formula; case; functional; remark; mean length of the stretching bonds [Å]
amorphous SiO2 with 4.1 OH per nm²; band of the O-H stretch of weakly hydrogen-bonded OH bonded to Si (3 modes per cell) at the reacting site after the step O-H* + HfCl4 → O-HfCl3* + HCl, 1.5 nm² cell; rev-vdW-DF2; "one small patch, and a learned potential made the glass; the product may have lower forms"; 0.976